compound  system  method  remark  initial-state O 1s core-level binding energy shift relative to the O average in the defect-free film [eV]  O 1s binding energy shift in the initial-state approximation, relative to the same atom without the defect [eV]
low-density amorphous InGaZnO4 (5.53 g/cm³)  O atom (bonded to 1 In and 2 Ga; 3.00 Å from the defect) at interstitial H (charge -1; as H on metal; nearest metals In at 1.9 Å, In at 2.0 Å, Zn at 2.2 Å, Ga at 3.2 Å and Zn at 3.3 Å)  r2SCAN meta-GGA  not checked against measurements; a learned potential made the glass; usually not the lowest form at this charge; without the cell's charged background, about 0.2 eV higher per unit of positive charge; with the core hole its sign may differ  -0.07  -0.36